a free-standing (100) film of 6 cation layers cut from monoclinic (P21/c) HfO2, at -3% biaxial strain, bare
functional: r²SCAN+rVV10
remark: the same calculation in HSE06 missed its lab check; the k-mesh can miss a band edge
ionisation energy (from the bulk band edge, mean of both faces): 7.85 eV

the gas-phase dissociative ionization e⁻ + In(AsH3) → In + AsH3⁺ + 2 e⁻
functional: CCSD(T)//ωB97X-D3(BJ)
remark: not checked against measurements
thermochemical threshold energy at 0 K: 9.67 eV

hexagonal La2O3 (P-3m1), interstitial Ni
functional: G₀W₀@r²SCAN + r²SCAN relaxation energies
remark: a lower state may be missing; less sure for a partly filled d or f shell; r2SCAN misplaces the host's 4f levels; an unsure finite-size correction; the carriers may be the host's own; a charge may not be stable; the host's gap may be too narrow; not converged with the cell's size; not checked against measurements
transition level above valence band (+4/+3): 0.75 eV

amorphous Ga2O3, Ga atom (bonded to 4 O; 3.85 Å from the defect) at an O vacancy (charge 0; the missing O was bonded to 3 Ga; nearest metals Ga at 1.3 Å, Ga at 1.8 Å, Ga at 1.9 Å, Ga at 3.2 Å and Ga at 3.4 Å)
functional: DFT (r2SCAN)
remark: not checked against measurements; a learned potential made the glass; includes a lasting rearrangement of the glass; with the core hole its sign may differ
initial-state Ga 1s binding-energy shift (relative to its element's mean in the defect-free film): -0.58 eV
initial-state Ga 1s binding-energy shift (relative to the same atom without the defect): -0.95 eV

wurtzite AlN with 33.3% Sc on the cation sublattice, (0001) thin film under -1% biaxial strain, one quasirandom Al32Sc16N48 supercell
functional: DFT (LDA)
remark: the same calculation in r2SCAN+rVV10 missed its lab check
electromechanical coupling kt²: 19.5 %

gas-phase ion-pair formation e⁻ + IrCp(chd) → Ir(chd)⁺ + Cp⁻ + e⁻, chd: 1,3-cyclohexadiene
functional: ωB97M-V//ωB97X-D3(BJ)
remark: not checked against measurements
thermochemical threshold energy at 0 K: 9.76 eV

gaseous AsI3, name: arsenic triiodide
functional: binary-encounter-Bethe (BEB) theory on Hartree-Fock orbitals with an ωB97M-V threshold
remark: not checked against measurements
electron-impact ionization rate coefficient (Maxwellian electrons, kT = 2 eV): 1e-15 m³/s
electron-impact ionization rate coefficient (Maxwellian electrons, kT = 3 eV): 7.4e-15 m³/s
electron-impact ionization rate coefficient (Maxwellian electrons, kT = 5 eV): 4.1e-14 m³/s
electron-impact ionization rate coefficient (Maxwellian electrons, kT = 10 eV): 1.7e-13 m³/s

amorphous SiO2 with 4.1 OH per nm², methoxo(methyl)bis(methylcyclopentadienyl)hafnium adsorbed on a full inhibitor layer of trimethoxy(propyl)silane (bound by Si(nPr)(OMe)3 + H* → SiC5H13O2* + CH4O; 2.8 per nm²), 1.45 nm² cell
functional: transition-state theory on rev-vdW-DF2//r²SCAN+rVV10
remark: not checked against measurements; one patch of a glass that a learned potential made; the slab has a lower form; with estimated vibrations
log10 of the rate constant of molecular desorption in s⁻¹ (150 °C): 12.3

gaseous Co2(CO)8, name: dicobalt octacarbonyl
functional: B2GP-PLYP-D3(BJ)//ωB97X-D3(BJ)
remark: not checked against measurements
anion vertical detachment energy (the anion is rearranged): 2.62 eV

Br in place of one Si atom 3.1 Å below the Ni-terminated δ-Ni2Si(100) surface, axes b < a < c
functional: rev-vdW-DF2
height of Br above the clean surface's top atoms: -2.92 Å
displacement of Br from the lattice site: 0.17 Å
distance from Br to the nearest Ni: 2.36 Å
Bader charge of Br: -0.32 e
largest displacement of a host atom: 0.29 Å

Ta2C (tantalum hemicarbide) (#164), vacancy-assisted Ag migration, occupying the Ta lattice site, associated with a missing Ta atom
functional: optB86b-vdW on r²SCAN geometries
remark: not checked against measurements
solute-vacancy binding energy (positive if they attract): 0.99 eV

InGaZnO4 (IGZO) (#10), Ga interstitial, Ga and Zn arranged in rows, +2 charge state, total spin 1/2, symmetry close to Cs
functional: hybrid DFT (HSE06)
remark: this charge is never the stable one
net spin on all the Ga atoms: 0.18 electrons
net spin on all the In atoms: 0.23 electrons
net spin on all the O atoms: 0.57 electrons
net spin on all the Zn atoms: 0.02 electrons

amorphous indium gallium zinc oxide with an atomic ratio of In:Ga:Zn = 2:2:1, Ga atom (with a share of the trapped electrons; neighbours O at 1.90, 1.94 and 1.98 Å; nearest metal In at 2.64 Å; 3.4 Å from the defect) at interstitial H (charge -1; as a hydroxyl; nearest metals Zn at 2.3 Å, Ga at 2.4 Å, Ga at 2.4 Å, In at 2.8 Å and In at 2.9 Å)
functional: HSE06 on r²SCAN geometries
remark: such values missed their lab check; a learned potential made the glass; it may ionize in a larger cell; metals trap two of the electrons, and in HSE06 such forms are almost never as stable as charge +1
quadrupole coupling C_Q of ⁷¹Ga: -23.2 MHz
field-gradient asymmetry η: 0.34

gaseous COCl2, name: carbonyl chloride
functional: ωB97M-V//ωB97X-D3(BJ)
vertical ionization energy: 11.77 eV
adiabatic ionization energy: 11.39 eV

hafnon (hafnium orthosilicate), W in an interstitial position
functional: r²SCAN with HSE06 band edges
remark: a lower state may be missing; an unsure finite-size correction; such peaks were too low in GaN
emission peak if radiative (electron capture at charge +3): 3.18 eV

cathodic reaction of [SbF(OH)5]⁻ with 2 H⁺ and 2 e⁻ to give [SbF(OH)3]⁻ and 2 H2O in aqueous media
functional: r²SCAN-D4/SMD//B3LYP-D4 with no outer waters
remark: the same calculation in ωB97M-V/SMD missed its lab check; the method's mean absolute error on like measurements is 0.26 V
standard reduction potential vs SHE: 0.34 V